DFT results

With rev-vdW-DF2, we obtain for an ordered monolayer of the thiol C11H22S (R-SH → RS* + ½ H2, R = undec-10-enyl) on (111) face of bare nickel (3.85 molecules per nm², 1 per cell) (remark: this kind of calculation missed its lab check) a coating thickness t (highest atom of the surface before coating to highest atom of the monolayer, H ignored) of 10.9 Å. With rev-vdW-DF2, we obtain for an ordered monolayer of the thiol C4H10S (R-SH → RS* + ½ H2, R = butyl) on bare Ti(0001) (3.85 molecules per nm², 2 per cell) (remark: this kind of calculation missed its lab check; r2SCAN+rVV10's magnetism here may be an artefact; without spin, though the layer may be magnetic) a coating thickness t (highest atom of the surface before coating to highest atom of the monolayer, H ignored) of 5.4 Å. Calculations on an ordered monolayer of the amine C4H11N (R-NH2 → RNH2*, R = butyl) on clean Ta-terminated θ-TaN(0001) (4.48 molecules per nm², 1 per cell) with rev-vdW-DF2 (remark: this kind of calculation missed its lab check) yield a coating thickness t (highest atom of the surface before coating to highest atom of the monolayer, H ignored) of 7.1 Å. With rev-vdW-DF2, we obtain for an ordered monolayer of the carboxylic acid C8H8O2 (R-COOH → RCOO* + ½ H2, R = benzyl) on (111) face of bare silver (3.97 molecules per nm², 2 per cell) (remark: this kind of calculation missed its lab check) a coating thickness t (highest atom of the surface before coating to highest atom of the monolayer, H ignored) of 6.7 Å. With rev-vdW-DF2, we obtain for an ordered monolayer of the carboxylic acid C19H38O2 (R-COOH → RCOO* + ½ H2, R = octadecyl) on bare β-Mo2N(001) (3.69 molecules per nm², 2 per cell) (remark: this kind of calculation missed its lab check; r2SCAN+rVV10's magnetism here may be an artefact) a coating thickness t (highest atom of the surface before coating to highest atom of the monolayer, H ignored) of 18.0 Å. With rev-vdW-DF2, we obtain for an ordered monolayer of the carboxylic acid C13H26O2 (R-COOH → RCOO* + ½ H2, R = dodecyl) on (110) face of bare niobium (4.34 molecules per nm², 1 per cell) (remark: this kind of calculation missed its lab check; a carboxylate has bent over, and binds through its carbon too) a coating thickness t (highest atom of the surface before coating to highest atom of the monolayer, H ignored) of 14.0 Å. With rev-vdW-DF2, we obtain for an ordered monolayer of the phosphonic acid C10H6F17O3P (R-PO(OH)2 → RPO3H* + H*, R = 1H,1H,2H,2H-perfluorodecyl, H* on a surface anion) on ZrO₂(001) (monoclinic, clean surface) (1.86 molecules per nm², 1 per cell) (remark: this kind of calculation missed its lab check; protons moved, so the layer isn't quite the equation's product; includes a rearrangement of the surface; the reference surface relaxed to a lower form) a coating thickness t (highest atom of the surface before coating to highest atom of the monolayer, H ignored) of 8.7 Å. Calculations on an ordered monolayer of the amine C12H27N (R-NH2 → RNH2*, R = dodecyl) on unpassivated (110) face of rutile-structured TiO₂ (5.23 molecules per nm², 2 per cell) with rev-vdW-DF2 (remark: this kind of calculation missed its lab check; sensitive to the slab's thickness; not every molecule is bonded to the surface) yield a coating thickness t (highest atom of the surface before coating to highest atom of the monolayer, H ignored) of 15.4 Å. Calculations on an ordered monolayer of the phosphonic acid C7H9O3P (R-PO(OH)2 → RPO3H* + ½ H2, R = benzyl) on (111) face of bare rhodium (3.22 molecules per nm², 1 per cell) with rev-vdW-DF2 (remark: this kind of calculation missed its lab check) yield a coating thickness t (highest atom of the surface before coating to highest atom of the monolayer, H ignored) of 7.2 Å. Calculations on an ordered monolayer of the alcohol C10H5F17O (R-OH → RO* + ½ H2, R = 1H,1H,2H,2H-perfluorodecyl) on bare Cu(100) (2.25 molecules per nm², 1 per cell) with rev-vdW-DF2 (remark: this kind of calculation missed its lab check) yield a coating thickness t (highest atom of the surface before coating to highest atom of the monolayer, H ignored) of 10.0 Å. With rev-vdW-DF2, we obtain for an ordered monolayer of the thiol C12H26S (R-SH → RS* + ½ H2, R = dodecyl) on bare ZrN(100) (3.82 molecules per nm², 2 per cell) (remark: this kind of calculation missed its lab check) a coating thickness t (highest atom of the surface before coating to highest atom of the monolayer, H ignored) of 12.2 Å. With rev-vdW-DF2, we obtain for an ordered monolayer of the alkyne C20H38 (C-H* + R-C≡CH → C-CH=CHR*, R = octadecyl) on diamond(111):H at full coverage (one H per topmost C atom) (5.21 molecules per nm², 2 per cell) (remark: this kind of calculation missed its lab check) a coating thickness t (highest atom of the surface before coating to highest atom of the monolayer, H ignored) of 23.5 Å. With rev-vdW-DF2, we obtain for an ordered monolayer of the carboxylic acid C7HF5O2 (R-COOH → RCOO* + ½ H2, R = pentafluorophenyl) on (110) face of bare tungsten (3.54 molecules per nm², 2 per cell) (remark: this kind of calculation missed its lab check; a carboxylate has bent over, and binds through its carbon too) a coating thickness t (highest atom of the surface before coating to highest atom of the monolayer, H ignored) of 7.7 Å. Calculations on an ordered monolayer of the alkene C10H20 (Ge-H* + R-CH=CH2 → Ge-CH2CH2R*, R = octyl) on Ge(111), with one H on each top Ge atom (4.81 molecules per nm², 2 per cell) with rev-vdW-DF2 (remark: this kind of calculation missed its lab check) yield a coating thickness t (highest atom of the surface before coating to highest atom of the monolayer, H ignored) of 11.4 Å.